Calculations on the reaction [C4H9S]* + Ru(tmm)(CO)3 → [C4H9S]Ru(tmm)(CO)2* + CO (Ru(tmm)(CO)3 = tricarbonyl(trimethylenemethane)ruthenium) at a full inhibitor layer of butanethiol (bound by BuSH → C4H9S* + ½ H2; 5.7 per nm²), less one molecule per cell, on clean (0001) facet of Ru (1.57 nm² of surface per supercell) with rev-vdW-DF2//r²SCAN+rVV10 (remark: not checked against measurements; other bonds change too) yield a ΔEr for non-interacting reactants going to non-interacting products of 0.47 eV. Calculations on the reaction Mo(OH)* → Mo* + OH* on Mo(110) with r²SCAN+rVV10//rev-vdW-DF2 (remark: this method puts whole depositions too far uphill) yield a ΔrE for separately adsorbed species of -0.44 eV.